{"compound": "trigonal LaMgPt₂Si₂", "space_group": "P3̄m1", "method": "r2SCAN", "density of states at the Fermi level [per eV per atom]": 0.44}
{"compound": "monoclinic Cu₃Ag", "space_group": "C2/m", "method": "r2SCAN", "density of states at the Fermi level [per eV per atom]": 0.28}
{"compound": "tetragonal Y₂Ni₃AuSi₄", "space_group": "P4̄m2", "method": "r2SCAN", "density of states at the Fermi level [per eV per atom]": 0.36}
{"compound": "tetragonal La₂NiAuC", "space_group": "P4/mmm", "method": "r2SCAN", "density of states at the Fermi level [per eV per atom]": 0.78}
{"compound": "tetragonal Ti₅Ru₄Ga", "space_group": "P4/mmm", "method": "r2SCAN", "density of states at the Fermi level [per eV per atom]": 0.40}
{"compound": "Nb3MnRu4", "space_group": "Pmmm", "method": "r2SCAN", "density of states at the Fermi level [per eV per atom]": 0.47}
{"compound": "rhombohedral CaLa₂Rh", "space_group": "R3̄m", "method": "r2SCAN", "density of states at the Fermi level [per eV per atom]": 0.95}
{"compound": "orthorhombic La₃InGe", "space_group": "Fmmm", "method": "r2SCAN", "density of states at the Fermi level [per eV per atom]": 0.67}
{"compound": "orthorhombic Sr₂Ca₃", "space_group": "Ibam", "method": "r2SCAN", "density of states at the Fermi level [per eV per atom]": 0.72}
{"compound": "monoclinic NaCuUSe₄", "space_group": "P2₁/m", "method": "r2SCAN", "density of states at the Fermi level [per eV per atom]": 0.14}
{"compound": "orthorhombic Ca₂NiFeN₂", "space_group": "Pmmm", "method": "r2SCAN", "density of states at the Fermi level [per eV per atom]": 0.045}
{"compound": "tetragonal Ca₃AgGa₂", "space_group": "P4/mmm", "method": "r2SCAN", "density of states at the Fermi level [per eV per atom]": 0.47}
{"compound": "tetragonal Co₄Pt₅", "space_group": "I4/mmm", "method": "r2SCAN", "density of states at the Fermi level [per eV per atom]": 0.73}
{"compound": "La5CuZn4", "space_group": "P4/mmm", "method": "r2SCAN", "density of states at the Fermi level [per eV per atom]": 0.94}
{"compound": "tetragonal NiPt₆Ga", "space_group": "P4/mmm", "method": "r2SCAN", "density of states at the Fermi level [per eV per atom]": 0.93}
{"compound": "tetragonal Ba₂InBi₄", "space_group": "I4/mmm", "method": "r2SCAN+rVV10", "density of states at the Fermi level [per eV per atom]": 0.41}
{"compound": "BaBiO3", "space_group": "Imma", "method": "r2SCAN", "density of states at the Fermi level [per eV per atom]": 0.18}
{"compound": "tetragonal NbWIr₆", "space_group": "P4/mmm", "method": "r2SCAN", "density of states at the Fermi level [per eV per atom]": 0.40}
{"compound": "orthorhombic SrLaRh₂In₄", "space_group": "Amm2", "method": "r2SCAN", "density of states at the Fermi level [per eV per atom]": 0.42}
{"compound": "tetragonal Nb₆WFe", "space_group": "I4/mmm", "method": "r2SCAN", "density of states at the Fermi level [per eV per atom]": 0.75}
{"compound": "tetragonal Ba₂RhPt₃Ga₄", "space_group": "P4̄m2", "method": "r2SCAN", "density of states at the Fermi level [per eV per atom]": 0.38}
{"compound": "tetragonal Ca₅In₂Sn", "space_group": "I4/mcm", "method": "r2SCAN", "density of states at the Fermi level [per eV per atom]": 0.64}
{"compound": "orthorhombic Sc₆NiAg₂", "space_group": "Amm2", "method": "r2SCAN", "density of states at the Fermi level [per eV per atom]": 1.02}
{"compound": "SrPt3Sb2", "space_group": "C2/m", "method": "r2SCAN", "density of states at the Fermi level [per eV per atom]": 0.45}